Computed values

| compound | symmetry | theory | result |
|---|---|---|---|
| monoclinic Fe1 Pt6 W1 | No. 12 | r2SCAN | Fermi-level DOS projected onto W 5d orbitals (per eV per W atom) 0.88; Fermi-level DOS projected onto Fe 3d orbitals (per eV per Fe atom) 0.70; Fermi-level DOS projected onto Pt 5d orbitals (per eV per Pt atom) 0.44 |
| tetragonal Nb1 Pt1 V2 | No. 131 | r2SCAN | Fermi-level DOS projected onto Nb 4d orbitals (per eV per Nb atom) 0.57; Fermi-level DOS projected onto V 3d orbitals (per eV per V atom) 1.12; Fermi-level DOS projected onto Pt 5d orbitals (per eV per Pt atom) 0.35 |
| Zr3TaS8 | R-3m | r2SCAN+rVV10 | Fermi-level DOS projected onto Zr 4d orbitals (per eV per Zr atom) 0.50; Fermi-level DOS projected onto Ta 5d orbitals (per eV per Ta atom) 1.29; Fermi-level DOS projected onto S 3p orbitals (per eV per S atom) 0.11 |
| orthorhombic Al5 Cu4 Sr2 | No. 69 | r2SCAN | Fermi-level DOS projected onto Sr 4d orbitals (per eV per Sr atom) 0.41; Fermi-level DOS projected onto Cu 3d orbitals (per eV per Cu atom) 0.086; Fermi-level DOS projected onto Al 3p orbitals (per eV per Al atom) 0.43 |
| tetragonal Ag5 In1 Sn2 | No. 139 | r2SCAN | Fermi-level DOS projected onto Ag 4d orbitals (per eV per Ag atom) 0.051; Fermi-level DOS projected onto In 5s orbitals (per eV per In atom) 0.16; Fermi-level DOS projected onto In 5p orbitals (per eV per In atom) 0.30; Fermi-level DOS projected onto Sn 5s orbitals (per eV per Sn atom) 0.085; Fermi-level DOS projected onto Sn 5p orbitals (per eV per Sn atom) 0.49 |
| monoclinic As2 Pd8 Si1 | No. 12 | r2SCAN | Fermi-level DOS projected onto Pd 4d orbitals (per eV per Pd atom) 0.25; Fermi-level DOS projected onto Si 3p orbitals (per eV per Si atom) 0.33; Fermi-level DOS projected onto As 4s orbitals (per eV per As atom) 0.064; Fermi-level DOS projected onto As 4p orbitals (per eV per As atom) 0.42 |
| cubic Ag1 B1 Pd3 | No. 221 | r2SCAN | Fermi-level DOS projected onto Pd 4d orbitals (per eV per Pd atom) 0.059; Fermi-level DOS projected onto Ag 4d orbitals (per eV per Ag atom) 0.010; Fermi-level DOS projected onto B 2p orbitals (per eV per B atom) 0.11 |
| Ca2AuSi2 | C2/m | r2SCAN | Fermi-level DOS projected onto Ca 3d orbitals (per eV per Ca atom) 0.26; Fermi-level DOS projected onto Au 5d orbitals (per eV per Au atom) 0.086; Fermi-level DOS projected onto Si 3p orbitals (per eV per Si atom) 0.39 |
| ZnIn4 | I4/mmm | r2SCAN | Fermi-level DOS projected onto Zn 3d orbitals (per eV per Zn atom) 0.007; Fermi-level DOS projected onto In 5s orbitals (per eV per In atom) 0.12; Fermi-level DOS projected onto In 5p orbitals (per eV per In atom) 0.30 |
| orthorhombic Cr1 Cu2 Rb1 S4 | No. 40 | r2SCAN | Fermi-level DOS projected onto Cu 3d orbitals (per eV per Cu atom) 0.20; Fermi-level DOS projected onto Cr 3d orbitals (per eV per Cr atom) 1.01; Fermi-level DOS projected onto S 3p orbitals (per eV per S atom) 0.24 |
| rhombohedral Ge1 Ni3 Sc2 | No. 166 | r2SCAN | Fermi-level DOS projected onto Sc 3d orbitals (per eV per Sc atom) 0.53; Fermi-level DOS projected onto Ni 3d orbitals (per eV per Ni atom) 0.37; Fermi-level DOS projected onto Ge 4s orbitals (per eV per Ge atom) 0.034; Fermi-level DOS projected onto Ge 4p orbitals (per eV per Ge atom) 0.26 |
| rhombohedral Hf6 In1 N1 | No. 148 | r2SCAN | Fermi-level DOS projected onto Hf 5d orbitals (per eV per Hf atom) 0.86; Fermi-level DOS projected onto In 5s orbitals (per eV per In atom) 0.015; Fermi-level DOS projected onto In 5p orbitals (per eV per In atom) 0.15; Fermi-level DOS projected onto N 2p orbitals (per eV per N atom) 0.10 |
| monoclinic I2 Ir1 La4 Pt1 | No. 10 | r2SCAN+rVV10 | Fermi-level DOS projected onto La 5d orbitals (per eV per La atom) 0.79; Fermi-level DOS projected onto La 4f orbitals (per eV per La atom) 0.10; Fermi-level DOS projected onto Ir 5d orbitals (per eV per Ir atom) 0.047; Fermi-level DOS projected onto Pt 5d orbitals (per eV per Pt atom) 0.034; Fermi-level DOS projected onto I 5p orbitals (per eV per I atom) 0.049 |
| cubic Mg1 Rh2 V1 | No. 225 | r2SCAN | Fermi-level DOS projected onto V 3d orbitals (per eV per V atom) 1.47; Fermi-level DOS projected onto Rh 4d orbitals (per eV per Rh atom) 0.54 |
| SrMg2Pd3 | P6/mmm | r2SCAN | Fermi-level DOS projected onto Sr 4d orbitals (per eV per Sr atom) 0.42; Fermi-level DOS projected onto Pd 4d orbitals (per eV per Pd atom) 0.11 |
| monoclinic Co2 Ir1 Ni2 | No. 12 | r2SCAN | Fermi-level DOS projected onto Co 3d orbitals (per eV per Co atom) 0.95; Fermi-level DOS projected onto Ni 3d orbitals (per eV per Ni atom) 0.64; Fermi-level DOS projected onto Ir 5d orbitals (per eV per Ir atom) 0.48 |